First-principles data

Si2CN4 (Aea2), Si-site Au; DD-RSH-CAM (remark: this charge state isn't settled); minimum Au–C interatomic distance in charge state +1 1.92 Å; off-center displacement of Au (charge state +1) 1.34 Å; minimum Au–N interatomic distance in charge state -1 1.99 Å; off-center displacement of Au (charge state -1) 0.56 Å; minimum Au–N interatomic distance in charge state -2 2.02 Å; off-center displacement of Au (charge state -2) 0.70 Å